- TiNiAl6 (space group #12), (010) slab, 3.9 Å film: r²SCAN magnetic moment 0.21 μB per atom
- ScCuGa2 (space group #63): GGA-PBEsol density of states within about 0.4 eV of the Fermi level 0.402 states/eV per atom
- Zr2GaC (space group #166), (11-20) slab, 9.9 Å film: r²SCAN work function 3.20 eV
- V3Ru3Ga2 (space group #160), (11-20) slab, 8.4 Å film: HSE06 (remark: doubtful: it includes the strain energy of another functional's geometry) surface energy 2.54 J/m²